Calculated properties

LAK on r2SCAN geometries run on amorphous In-Ga oxide (In:Ga = 1:2), O atom (neighbours Ga at 1.85 Å (which has 4 O), Ga at 1.93 Å (5 O), Ga at 1.93 Å (5 O); 3.09 Å from the defect) at an O vacancy (charge 0; the missing O was bonded to 3 Ga; nearest metals Ga at 1.6 Å, Ga at 1.7 Å, Ga at 2.3 Å, Ga at 2.9 Å and Ga at 3.1 Å) (remark: such values missed their lab check; a learned potential made the glass) finished: ¹⁷O quadrupolar coupling constant C_Q = 4.96 MHz, asymmetry parameter of the nuclear quadrupole interaction = 0.84
HSE06 on r2SCAN geometries run on amorphous phase of In-Ga-Zn-O with 1:4:1 cation stoichiometry, O atom (bonded to 2 In and 1 Ga; 3.01 Å from the defect) at interstitial H (charge +1; as a hydroxyl; nearest metals Ga at 2.4 Å, Ga at 2.6 Å, In at 2.6 Å, Zn at 2.8 Å and In at 3.3 Å) (remark: such values missed their lab check; a learned potential made the glass; includes a lasting rearrangement of the glass) finished: ¹⁷O quadrupolar coupling constant C_Q = 6.24 MHz
r2SCAN with semicore states run on amorphous gallium zinc oxide with an atomic Ga:Zn ratio of 5:1, O atom (bonded to 2 Ga and 1 Zn at 1.81 to 2.03 Å), defect-free, quenched sample 3 (remark: such values missed their lab check; a learned potential made the glass) finished: ¹⁷O quadrupolar coupling constant C_Q = 4.42 MHz
LAK on r2SCAN geometries run on amorphous phase of In-Ga-Zn-O with 1:3:2 cation stoichiometry, O atom (bonded to 1 Ga and 2 Zn; to 1 In, 1 Ga and 2 Zn without the defect; 2.73 Å from the defect) at an O vacancy with one H 2.2 Å away (charge -1; as H on metal; the missing O was bonded to 3 Ga; the metals nearest to the vacant site are Ga at 1.6 Å, Ga at 1.6 Å, Ga at 2.5 Å, Ga at 3.2 Å and Ga at 3.3 Å) (remark: such values missed their lab check; a learned potential made the glass; metals trap two of the electrons, and in HSE06 such forms are almost never as stable as charge +1) finished: ¹⁷O quadrupolar coupling constant C_Q = -2.39 MHz
r2SCAN with semicore states run on amorphous indium gallium oxide with an atomic In:Ga ratio of 2:1, O atom (bonded to 3 In and 1 Ga at 2.00 to 2.17 Å), defect-free, quenched sample 5 (remark: such values missed their lab check; a learned potential made the glass; the sign means little, as η is near 1) finished: ¹⁷O quadrupolar coupling constant C_Q = 2.15 MHz
LAK on r2SCAN geometries run on amorphous indium gallium oxide with an atomic In:Ga ratio of 1:1, O atom (neighbours Ga at 1.84 Å (which has 4 O), In at 2.08 Å (5 O), In at 2.14 Å (5 O); 3.66 Å from the defect) at an O vacancy (charge +2; the missing O was bonded to 1 In and 2 Ga; nearest metals Ga at 1.7 Å, Ga at 1.8 Å, In at 2.1 Å, Ga at 2.9 Å and Ga at 3.2 Å) (remark: such values missed their lab check; a learned potential made the glass; includes a lasting rearrangement of the glass) finished: ¹⁷O quadrupolar coupling constant C_Q = 5.32 MHz, asymmetry parameter of the nuclear quadrupole interaction = 0.35
DFT (r2SCAN) run on amorphous phase of In-Ga-Zn-O with 1:1:2 cation stoichiometry, O atom (of a hydroxyl; neighbours Zn at 2.10 Å (which has 4 O), Zn at 2.13 Å (4 O), In at 2.19 Å (5 O); H at 0.989 Å; 0.99 Å from the defect) at interstitial H (charge -1; as a hydroxyl; nearest metals Zn at 2.5 Å, Zn at 2.6 Å, Ga at 2.7 Å, In at 2.9 Å and Zn at 3.0 Å) (remark: such values missed their lab check; a learned potential made the glass; metals trap two of the electrons, and in HSE06 such forms are almost never as stable as charge +1; includes a lasting rearrangement of the glass) finished: ¹⁷O quadrupolar coupling constant C_Q = -4.98 MHz, asymmetry parameter of the nuclear quadrupole interaction = 0.47
LAK on r2SCAN geometries run on amorphous indium zinc oxide with an atomic In:Zn ratio of 1:1, O atom (bonded to 3 In and 1 Zn at 2.09 to 2.19 Å), defect-free, quenched sample 6 (remark: such values missed their lab check; a learned potential made the glass) finished: ¹⁷O quadrupolar coupling constant C_Q = 1.18 MHz
r2SCAN with semicore states run on amorphous Ga2O3, O atom (bonded to 3 Ga at 1.83 to 1.89 Å), defect-free, quenched sample 8 (remark: such values missed their lab check; a learned potential made the glass) finished: ¹⁷O quadrupolar coupling constant C_Q = 4.59 MHz
HSE06 on r2SCAN geometries run on amorphous gallium zinc oxide with an atomic Ga:Zn ratio of 1:2, O atom (bonded to 1 Ga and 3 Zn; 3.42 Å from the defect) at an O vacancy holding one H (charge +1; as H on metal; the missing O was bonded to 1 Ga and 2 Zn; nearest metals Ga at 1.7 Å, Zn at 1.9 Å, Zn at 3.3 Å, Zn at 3.3 Å and Ga at 3.3 Å) (remark: such values missed their lab check; a learned potential made the glass) finished: ¹⁷O quadrupolar coupling constant C_Q = 3.79 MHz
LAK on r2SCAN geometries run on amorphous In-Ga-Zn oxide (In:Ga:Zn = 2:3:1), O atom (bonded to 1 In and 2 Ga; 2.74 Å from the defect) at an O vacancy with one H 2.1 Å away (charge -1; as H on metal; the missing O was bonded to 1 In and 2 Ga; the metals nearest to the vacant site are Ga at 1.6 Å, Ga at 1.6 Å, In at 2.3 Å, Ga at 3.5 Å and Ga at 3.8 Å) (remark: such values missed their lab check; a learned potential made the glass; metals trap two of the electrons, and in HSE06 such forms are almost never as stable as charge +1) finished: ¹⁷O quadrupolar coupling constant C_Q = 3.81 MHz
DFT (r2SCAN) run on amorphous gallium zinc oxide with an atomic Ga:Zn ratio of 1:5, O atom (bonded to 2 Ga and 1 Zn; 3.88 Å from the defect) at interstitial H (charge +1; as a hydroxyl; nearest metals Zn at 2.5 Å, Zn at 2.6 Å, Zn at 2.6 Å, Zn at 2.7 Å and Zn at 2.7 Å) (remark: such values missed their lab check; a learned potential made the glass; includes a lasting rearrangement of the glass) finished: ¹⁷O quadrupolar coupling constant C_Q = 6.02 MHz, asymmetry parameter of the nuclear quadrupole interaction = 0.47
LAK on r2SCAN geometries run on amorphous In-Ga oxide (In:Ga = 1:5), O atom (bonded to 2 In and 2 Ga at 1.88 to 2.65 Å), defect-free, quenched sample 5 (remark: such values missed their lab check; a learned potential made the glass) finished: ¹⁷O quadrupolar coupling constant C_Q = 2.25 MHz
LAK on r2SCAN geometries run on amorphous gallium zinc oxide with an atomic Ga:Zn ratio of 2:1, O atom (bonded to 3 Ga; 3.80 Å from the defect) at interstitial H (charge -1; as a hydroxyl; nearest metals Ga at 2.4 Å, Ga at 2.6 Å, Ga at 2.9 Å, Zn at 3.0 Å and Ga at 3.1 Å) (remark: such values missed their lab check; a learned potential made the glass; metals trap two of the electrons) finished: ¹⁷O quadrupolar coupling constant C_Q = 5.50 MHz
HSE06 on r2SCAN geometries run on amorphous indium zinc oxide with an atomic In:Zn ratio of 1:2, O atom (bonded to 2 In and 2 Zn; to 2 In and 3 Zn without the defect; 3.40 Å from the defect) at interstitial H (charge +1; as a hydroxyl; nearest metals Zn at 2.3 Å, Zn at 2.5 Å, Zn at 2.5 Å, In at 2.6 Å and Zn at 2.7 Å) (remark: such values missed their lab check; a learned potential made the glass; the sign means little, as η is near 1) finished: ¹⁷O quadrupolar coupling constant C_Q = -2.79 MHz
DFT (r2SCAN) run on amorphous indium zinc oxide with an atomic In:Zn ratio of 2:1, O atom (bonded to 2 In and 2 Zn; 1.74 Å from the defect) at interstitial H (charge +1; as a hydroxyl; nearest metals Zn at 2.3 Å, In at 2.6 Å, In at 2.7 Å, In at 2.7 Å and In at 2.8 Å) (remark: such values missed their lab check; a learned potential made the glass; the structure isn't a minimum in HSE06) finished: ¹⁷O quadrupolar coupling constant C_Q = -3.21 MHz, asymmetry parameter of the nuclear quadrupole interaction = 0.66
LAK on r2SCAN geometries run on amorphous phase of In-Ga-Zn-O with 2:1:3 cation stoichiometry, O atom (bonded to 2 In, 1 Ga and 1 Zn; 2.88 Å from the defect) at interstitial H (charge -1; as H on metal; nearest metals Ga at 1.6 Å, In at 2.1 Å, In at 2.9 Å, Zn at 3.4 Å and Ga at 3.7 Å) (remark: such values missed their lab check; a learned potential made the glass; usually not the lowest form at this charge; includes a lasting rearrangement of the glass) finished: ¹⁷O quadrupolar coupling constant C_Q = -2.34 MHz
HSE06 on r2SCAN geometries run on amorphous In-Ga-Zn oxide (In:Ga:Zn = 4:1:1), O atom (bonded to 3 In and 1 Ga; 3.15 Å from the defect) at an O vacancy (charge +2; the missing O was bonded to 2 In and 1 Ga; nearest metals In at 2.5 Å, Ga at 2.6 Å, In at 2.6 Å, In at 3.2 Å and In at 3.5 Å) (remark: such values missed their lab check; a learned potential made the glass; the sign means little, as η is near 1) finished: ¹⁷O quadrupolar coupling constant C_Q = 2.50 MHz
r2SCAN with semicore states run on amorphous In-Ga oxide (In:Ga = 3:1), O atom (bonded to 4 In at 2.08 to 2.48 Å), defect-free, quenched sample 5 (remark: such values missed their lab check; a learned potential made the glass) finished: ¹⁷O quadrupolar coupling constant C_Q = 3.18 MHz
HSE06 on r2SCAN geometries run on a-InGaZnO4 obtained at a quenching rate of 3 K ps⁻¹, O atom (bonded to 1 In and 3 Zn; 2.54 Å from the defect) at an O vacancy holding two H (charge +2; as one H on metal and a hydroxyl; the missing O was bonded to 2 In and 2 Zn; nearest metals In at 2.1 Å, In at 2.1 Å, Zn at 2.2 Å, Zn at 2.5 Å and Ga at 3.4 Å) (remark: such values missed their lab check; a learned potential made the glass) finished: ¹⁷O quadrupolar coupling constant C_Q = 2.92 MHz
r2SCAN with semicore states run on amorphous phase of In-Ga-Zn-O with 1:3:6 cation stoichiometry, O atom (bonded to 2 In and 2 Zn at 2.00 to 2.32 Å), defect-free, quenched sample 6 (remark: such values missed their lab check; a learned potential made the glass) finished: ¹⁷O quadrupolar coupling constant C_Q = -2.84 MHz
DFT (r2SCAN) run on amorphous indium zinc oxide with an atomic In:Zn ratio of 1:5, O atom (bonded to 1 In and 3 Zn; 3.51 Å from the defect) at an O vacancy holding two H (charge +2; as one H on metal and a hydroxyl; the missing O was bonded to 2 In and 2 Zn; nearest metals Zn at 1.9 Å, Zn at 1.9 Å, In at 2.6 Å, In at 2.9 Å and Zn at 3.3 Å) (remark: such values missed their lab check; a learned potential made the glass; the sign means little, as η is near 1) finished: ¹⁷O quadrupolar coupling constant C_Q = -2.46 MHz, asymmetry parameter of the nuclear quadrupole interaction = 0.98
HSE06 on r2SCAN geometries run on amorphous indium zinc oxide with an atomic In:Zn ratio of 5:1, O atom (bonded to 4 In; 2.79 Å from the defect) at an O vacancy holding two H (charge 0; as two H on metals; the missing O was bonded to 2 In and 1 Zn; nearest metals Zn at 1.9 Å, In at 2.2 Å, In at 2.4 Å, Zn at 3.2 Å and In at 3.4 Å) (remark: such values missed their lab check; a learned potential made the glass; the structure isn't a minimum in HSE06) finished: ¹⁷O quadrupolar coupling constant C_Q = 2.34 MHz
LAK on r2SCAN geometries run on amorphous phase of In-Ga-Zn-O with 5:1:6 cation stoichiometry, O atom (bonded to 4 Zn; 3.87 Å from the defect) at interstitial H (charge -1; as H on metal; nearest metals Zn at 1.6 Å, Zn at 1.7 Å, In at 3.1 Å, In at 3.4 Å and Zn at 3.4 Å) (remark: such values missed their lab check; a learned potential made the glass; usually not the lowest form at this charge; includes a lasting rearrangement of the glass) finished: ¹⁷O quadrupolar coupling constant C_Q = 1.42 MHz